GaAs0.0625Sb0.9375/GaP0.125Sb0.875 on GaSb(001) by HSE06 + spin-orbit coupling => conduction band offset Ec(second layer) − Ec(first layer) -0.005 eV, valence band offset Ev(first layer) − Ev(second layer) 0.001 eV, calculated band gap Eg of the first layer 0.500 eV, calculated band gap Eg of the second layer 0.495 eV
CoSi2/β-Ga2O3 (100) Schottky contact by r2SCAN with HSE06 band edges (remark: this method failed its lab check) => ΦBn 0.54 eV, ΦBp 3.64 eV
amorphous Ta0.6Si0.4O2.3 on Ge by r2SCAN with hybrid band edges (remark: a learned potential made the glass; this method failed its lab check) => conduction band offset Ec(insulator) − Ec(semiconductor) 2.272 eV, valence band offset Ev(semiconductor) − Ev(insulator) 3.49 eV
hexagonal Ta2AlC (0001)/monoclinic HfZrO4 (001) [ferroelectric hafnia (100)] interface by r2SCAN+rVV10 => shortest interfacial contact distance 2.11 Å
CoSi2/CdS (0001) Schottky contact by r2SCAN => interface energy per unit area 1.51 J/m^2
Ta2C/Si (111) Schottky contact by r2SCAN with HSE06 band edges (remark: this method failed its lab check) => ΦBn 0.31 eV, ΦBp 0.81 eV
hexagonal Li3As (0001) on top of cubic ZnS (110) by r2SCAN+rVV10 with HSE06 band edges => valence band offset Ev(film) − Ev(substrate) 1.81 eV, conduction band offset Ec(film) − Ec(substrate) -0.52 eV
cubic Au (100)/tetragonal SnO (001) interface by r2SCAN+rVV10 with HSE06 band edges (remark: this method failed a lab check: a barrier's change between two metals on one substrate) => ΦBn -0.23 eV, ΦBp 0.47 eV
orthorhombic SiSe2 (010) on top of orthorhombic CrSBr (001) by r2SCAN+rVV10 with HSE06 band edges => valence band offset Ev(film) − Ev(substrate) 0.68 eV, conduction band offset Ec(film) − Ec(substrate) 1.60 eV
I4/mmm Pt2Si(112) on Pm-3m ScRh3(110) by r2SCAN+rVV10 => work per unit area to separate the interface into two free surfaces 4.30 J/m^2, shortest interfacial contact distance 2.35 Å, ΔΦ (film relative to the substrate) 0.97 eV
hexagonal Ti2GaC (0001)/orthorhombic MoP2 (010) interface by r2SCAN+rVV10 => work per unit area to separate the interface into two free surfaces 3.58 J/m^2, shortest interfacial contact distance 2.30 Å, ΔΦ (film relative to the substrate) -0.11 eV
cubic BN (110) on top of cubic SrS (100) by r2SCAN+rVV10 with HSE06 band edges => valence band offset Ev(film) − Ev(substrate) -2.62 eV, conduction band offset Ec(film) − Ec(substrate) -0.25 eV
cubic Ta (110)/cubic ZrOS (110) interface by r2SCAN+rVV10 => shortest interfacial contact distance 2.14 Å, interfacial dipole energy 0.79 eV
cubic Mo3Si (110)/cubic Lu2O3 (110) interface by r2SCAN+rVV10 => shortest interfacial contact distance 1.99 Å, interfacial dipole energy 1.91 eV
Fm-3m LaSe(100) on P63/mmc AuSn(10-10) by r2SCAN+rVV10 => work per unit area to separate the interface into two free surfaces 1.30 J/m^2, shortest interfacial contact distance 3.13 Å, ΔΦ (film relative to the substrate) -2.05 eV
tetragonal BaNb4O6 (100)/rhombohedral NaYS2 (10-14) interface by r2SCAN+rVV10 (remark: this method failed a lab check: work of separation) => work per unit area to separate the interface into two free surfaces 1.29 J/m^2